Computed values

GaAlP2 (P-4m2) / PBEsol / volume 20 Å³ per atom